Simulation summary

Compound; Space group; Functional; Result
monoclinic Li4FeTeO6; C2, monoclinic; r2SCAN+U; "m_e* (DOS) 0.40 m₀; effective density of states for electrons at T = 300 K 6.2e+18 cm^-3; energy of the next same-spin conduction band above the lowest conduction band 3.31 eV; E_CBM(opposite spin) − E_CBM 0.11 eV; valence-band hole effective mass 9.7 m₀; valence band DOS mass 8.7 m₀"
Ca3SbN; P63/mmc; r²SCAN; "m_e* (DOS) 1.1 m₀; effective density of states for electrons at T = 300 K 2.7e+19 cm^-3; energy difference between the first and second conduction bands 0.41 eV; valence-band hole effective mass 0.28 m₀; valence band DOS mass 0.32 m₀; valence band effective density of states N_v at 300 K 4.5e+18 cm^-3"
tetragonal CuGaCrO4; P4_122, tetragonal; r2SCAN+U; "m_e* (DOS) 7.7 m₀; effective density of states for electrons at T = 300 K 5.4e+20 cm^-3; energy of the next same-spin conduction band above the lowest conduction band 0.00 eV; E_CBM(opposite spin) − E_CBM 2.64 eV; valence-band hole effective mass 5.2 m₀; valence band DOS mass 7.7 m₀"
hexagonal RbMgBr3; P6_3/mmc, hexagonal; r2SCAN+rVV10; "m_e* (DOS) 0.31 m₀; effective density of states for electrons at T = 300 K 4.3e+18 cm^-3; energy difference between the first and second conduction bands 0.77 eV; valence-band hole effective mass 1.4 m₀; valence band DOS mass 1.3 m₀; valence band effective density of states N_v at 300 K 3.8e+19 cm^-3"
Cu2MnTiS4; I-42m; r²SCAN; "m_e* (DOS) 1.0 m₀; effective density of states for electrons at T = 300 K 2.6e+19 cm^-3; energy of the next same-spin conduction band above the lowest conduction band 0.16 eV; valence-band hole effective mass 2.5 m₀; valence band DOS mass 5.2 m₀; valence band effective density of states N_v at 300 K 2.9e+20 cm^-3"
monoclinic Ba4FeRe2O12; C2/m, monoclinic; r2SCAN+U; "m_e* (DOS) 4.0 m₀; effective density of states for electrons at T = 300 K 2e+20 cm^-3; energy of the next same-spin conduction band above the lowest conduction band 0.10 eV; valence band DOS mass 20 m₀; valence band effective density of states N_v at 300 K 2.3e+21 cm^-3; energy separation to the next valence band of the same spin 1.21 eV"
rhombohedral Tl2NpW3O12; R-3m, rhombohedral; r²SCAN; "m_e* (DOS) 1.2 m₀; effective density of states for electrons at T = 300 K 3.2e+19 cm^-3; energy of the next same-spin conduction band above the lowest conduction band 0.00 eV; E_CBM(opposite spin) − E_CBM 0.31 eV; valence-band hole effective mass 6.5 m₀; valence band DOS mass 4.4 m₀"
monoclinic YAuS2; C2/c, monoclinic; r2SCAN+rVV10; "m_e* (DOS) 0.76 m₀; effective density of states for electrons at T = 300 K 1.7e+19 cm^-3; energy difference between the first and second conduction bands 1.08 eV; valence-band hole effective mass 0.56 m₀; valence band DOS mass 0.57 m₀; valence band effective density of states N_v at 300 K 1.1e+19 cm^-3"
tetragonal Ag4I2BrCl; I-42m, tetragonal; r2SCAN+rVV10; "m_e* (DOS) 0.21 m₀; effective density of states for electrons at T = 300 K 2.4e+18 cm^-3; energy difference between the first and second conduction bands 1.05 eV; valence-band hole effective mass 1.3 m₀; valence band DOS mass 4.3 m₀; valence band effective density of states N_v at 300 K 2.3e+20 cm^-3"
Fr2ReCl6; Fm-3m; r2SCAN+rVV10; "m_e* (DOS) 3.6 m₀; effective density of states for electrons at T = 300 K 1.7e+20 cm^-3; energy of the next same-spin conduction band above the lowest conduction band 0.06 eV; valence-band hole effective mass 4.1 m₀; valence band DOS mass 4.9 m₀; valence band effective density of states N_v at 300 K 2.7e+20 cm^-3"
monoclinic NiSnSbO6; C2/c, monoclinic; r2SCAN+U; "m_e* (DOS) 7.0 m₀; effective density of states for electrons at T = 300 K 4.7e+20 cm^-3; energy of the next same-spin conduction band above the lowest conduction band 0.00 eV; valence-band hole effective mass 3.5 m₀; valence band DOS mass 6.5 m₀; valence band effective density of states N_v at 300 K 4.1e+20 cm^-3"
monoclinic Tl3La2PmS6; C2/m, monoclinic; r2SCAN+rVV10; "m_e* (DOS) 4.2 m₀; effective density of states for electrons at T = 300 K 2.2e+20 cm^-3; energy difference between the first and second conduction bands 0.08 eV; valence-band hole effective mass 0.42 m₀; valence band DOS mass 0.43 m₀; valence band effective density of states N_v at 300 K 7.1e+18 cm^-3"